## Mo(CO)6 adsorbed on O-precovered Mo(110) with 4.6 O atoms per nm², 1.75 nm² surface supercell
RPBE//rev-vdW-DF2 results
remark: the same calculation in rev-vdW-DF2 missed its lab check on clean surfaces
adsorption energy E_ads (negative = bound): -1.65 eV
adsorption energy penalty vs. the clean surface (positive = weaker binding): 0.40 eV

## bixbyite In2O3 (space group Ia-3, cubic), interstitial K atom
DD-RSH-CAM results
remark: a lower state may be missing; this method missed its lab check
most positive thermodynamically stable charge state: 1 e
lower limit of the stable charge states: 0.00 e

## gas-phase dissociation InMeEt⁺ → InMe⁺ + C2H5
ωB97M-V//ωB97X-D3(BJ) results
remark: not checked against measurements
energy change on dissociation at 0 K: 2.55 eV

## hexagonal TaSi2 (space group P6222, hexagonal), suspended 0.48 nm diameter [2-1-10]-oriented nanowire, 6 atoms per unit cell, composition Ta2Si4, T = 300 K, transport along the wire axis
PBEsol on rescaled r²SCAN geometries results
remark: not checked against measurements; partly reconstructed from the ideal cut; gapped, so only thermal carriers conduct and the value is very unsure
conductance in the ballistic limit: 0.780 G₀
ballistic electrical conductance divided by cross-section area: 0.335 ×10¹⁵ S/m²
area-normalized ballistic conductance relative to bulk: 0.897
conductivity relative to bulk at the same constant relaxation time: 0.803

## aqueous-phase ligand substitution step [Zn(H2O)6]²⁺ + C6H5N3 ⇄ [Zn(C6H5N3)(H2O)5]²⁺ + H2O, ligand, in any protonation state: benzotriazole
r²SCAN-D4/SMD//B3LYP-D4 with 12 explicit outer waters results
remark: the same calculation in ωB97M-V/SMD missed its lab check; the method's mean absolute error on like measurements is 1.9 log units
log10 of the stability constant at 25 °C: -0.6

## β-Si3N4(0001) (6.0 NH2/nm², 6.0 NH/nm²), surface Si atom (bonded to 3 N, and to N of the adsorbate; 1.4 Å below the adsorbate-free surface's top heavy atom) beside reacted NH (turned into H3N2 (with NH2 from the slab, on Si)), 0.67 nm⁻² coverage
r²SCAN+rVV10 results
remark: other products may be lower
d_min(Si–N): 1.71 Å
longest Si–N bond length: 1.74 Å
bond length between surface Si and adsorbate N: 1.74 Å

## GaN(0001) with NH3 on one quarter of the topmost Ga atoms and NH2 on all the others, band of the N-H stretch of hydrogen-bonded NH3 bonded to Ga (the 3rd highest in wavenumber of 3 such; 3 modes per cell), 1.0 nm² supercell
rev-vdW-DF2 results
remark: not checked against measurements; the slab has an unscreened polarization field
per-cell infrared absorption intensity for light polarized normal to the surface: 1.6 km/mol

## reaction Co(Me-amd)* → Co* + Me-amd* on Si-terminated CoSi2(111), Me-amd: N,N'-dimethylacetamidinate
RPBE//rev-vdW-DF2 results
remark: no saddle was found on the path
maximum energy along the proposed reaction path, relative to the adsorbed reactant: 1.21 eV

## clean Ir(111) surface, surface Ir atom (bonded to 9 Ir, and to Cl and Si of the adsorbate; 0.1 Å above the adsorbate-free surface's top heavy atom) beside reacted SiHCl3 (split into Cl2Si (on Ir), H (on Ir) and Cl (on Ir)), 0.98 nm⁻² coverage
r²SCAN+rVV10 results
remark: other products may be lower
Ir-Ir bond length (min): 2.66 Å
longest Ir–Ir bond length: 2.81 Å
bond length between surface Ir and adsorbate Cl: 2.64 Å
bond length between surface Ir and adsorbate Si: 2.89 Å

## A15 Nb3Bi, r2SCAN lattice parameters and atomic positions
r²SCAN + Boltzmann transport with a constant mean free path results
remark: this method missed its lab check; the mean Hall coefficient's sign depends on the scattering that is assumed; the bands' parts of the mean Hall coefficient nearly cancel, so unequal scattering could change even its sign
ordinary Hall coefficient for ω_cτ ≪ 1 at 295 K (R_H < 0 for electrons): 5.81 ×10⁻¹⁰ m³/C

## surface decomposition of AlH(CH3)Br* to AlH(CH3)* + Br* on the Al termination of Al3Ta(110)
RPBE//rev-vdW-DF2 results
remark: this method puts whole depositions too far uphill
energy of reaction with all species adsorbed separately: 0.29 eV

## Cl-covered Si(001)-2×1, neutral Sn atom on Si's site, surface cell area 2.36 nm²
rev-vdW-DF2//r²SCAN+rVV10 results
remark: r2SCAN+rVV10 missed its lab check
energy change on moving the atom from the ninth to the sixth layer: -0.01 eV